First-principles data

Calculations on two-layer TaFe₂Te₂ with r²SCAN+rVV10 (remark: this method missed its lab check) yield a tangential stiffness of 14.1 GPa/nm.